First-principles data

crystal, space group, theory, Drude plasma energy ħΩ_p [eV], root-mean-square Fermi velocity [×10⁵ m/s], ρ0λ product [×10⁻¹⁶ Ω m²], minimum plasma frequency [eV], largest principal plasma frequency [eV], resistivity scaling figure of merit ρλ for the best axis [×10⁻¹⁶ Ω m²]
Pd5Si, C2/m, r2SCAN meta-GGA, 4.11, 4.44, 13.7, 3.82, 4.39, 12.3